First-principles data

We ran DFT-LDA on MoAl2Cu3 (C2) and found that its DOS within ~0.4 eV of E$_{F}$ is 0.620 states/eV per atom.
We ran GGA-PBEsol on Sb$_{Ta}$ in B-tantala (1 out of 8) and found that its ΔE$_{sub}$ is 5.4 eV.
When the (110) face of cubic NbW$_{2}$Mo intermetallic (Fm$\bar{3}$m) (9.0 Å thick layer) is calculated with r2SCAN+SOC (remark: doubtful), the DOS within ~0.2 eV of E$_{F}$ is 0.663 states/eV per atom.
When the hexagonal Sc$_{2}$SbTe (11$\bar{2}$0) surface (P6$_{3}$/mmc) (6.1 Å thick layer) is calculated with r²SCAN, the average distance from each atom to its closest neighbor is 2.818 Å, the slab thickness d between the centres of the outermost atoms is 4.481 Å and the shortest nearest-neighbor distance is 2.786 Å.
We ran r²SCAN on Bi$_{Zr}$ in cubic FeZrF$_{6}$ (1 out of 4) and found that its DOS within ~0.4 eV of E$_{F}$ is 0.174 states/eV per atom, its DOS spin polarization near E$_{F}$ is -100 %, its net μ$_{spin}$ per cell is 17 Bohr magnetons and its largest local spin magnetic moment μ$_{spin}$ is 3.731 Bohr magnetons.
When Si2Te2I (P-1) is calculated with rVV10, the volume per atom is 36 Å³/atom.
We ran MACE-MPA-0 (machine-learned potential) on B$_{Ge}$ (4-fold site) in tetragonal germanium(IV) nitride (I4$_{1}$/amd) (1 out of 12) and found that its ΔE$_{sub}$ is 0.8 eV.
We ran r²SCAN on a neutral Cd-on-Zn antisite in Cd3ZnSTe3 (R3m) (32-atom cell, from the pure elements) and found that its formation energy E$_{f}$ is 0.0 eV.
When neutral V$_{Te}$ (site 4 of 5) in monoclinic cadmium mercury zinc telluride (CdHg$_{2}$Zn$_{2}$Te$_{5}$) (Cm) (calculated in a cell of 30 atoms) is calculated with HISS, the calculated maximum bandgap in the neighbourhood of the Fermi energy is 0.926 eV and the calculated occupied-unoccupied gap is 0.926 eV.
We ran GGA-PBEsol on the (100) face of monoclinic magnesium hafnium tantalum nitride (Mg$_{3}$Hf$_{2}$TaN$_{6}$) (C2/m) (19.9 Å thick layer) and found that its DOS within ~0.2 eV of E$_{F}$ is 0.165 states/eV per atom.
When monoclinic magnesium cadmium zinc oxide (Mg$_{3}$CdZn$_{3}$O$_{7}$) (Cm) is calculated with evGW0@r2SCAN, the calculated maximum bandgap in the neighbourhood of the Fermi energy is 3.248 eV and the calculated occupied-unoccupied gap is 3.248 eV.
We ran GGA-PBEsol on neutral V$_{Mn}$ (next to 6 Mn) in trigonal Zr$_{3}$Mn$_{8}$Ga intermetallic (P3m1) (calculated in a cell of 36 atoms) and found that its average outward movement of the atoms coordinating the defect site is -0.022 Å and its largest displacement magnitude among host-lattice atoms is 0.108 Å.
When the (11$\bar{2}$0) face of trigonal barium osmium iron oxide (BaOsFeO$_{6}$) (P312) (7.6 Å thick layer) is calculated with HSE12, the calculated band gap E$_{g}$ is 1.3 eV.
We ran HSE on cubic ScAgZn$_{2}$ intermetallic (Fm$\bar{3}$m) and found that its DOS within ~0.2 eV of E$_{F}$ is 0.305 states/eV per atom and its mean Fermi velocity ⟨v$_{F}$⟩ is 7.107 10⁵ m/s.
When the (110) face of tetragonal manganese nickel nitride (MnNiN$_{2}$) (I$\bar{4}$2d) (7.5 Å thick layer) is calculated with GGA-PBEsol, the DOS within ~0.2 eV of E$_{F}$ is 0.641 states/eV per atom.
We ran MACE-MPA-0 (machine-learned potential) on monoclinic Ru$_{4}$Co$_{3}$Ir$_{5}$ intermetallic (C2) and found that its formation energy per atom is 0.0 eV/atom.